Calculated properties

compound & symmetry & case & method & volume [Å³/atom] \\
\hline
VBr$_{2}$I & Ama2 & FM configuration & LDA & 27.1 \\